DFT results

At the r²SCAN+D4 level, the (0001) surface of molybdenum sulfide selenide (space group R3m) shows a surface energy of 0.16 J/m2.